Within PBEsol, Tl4BSe3Br (#160) is found to have a calculated band gap of 0.96 eV.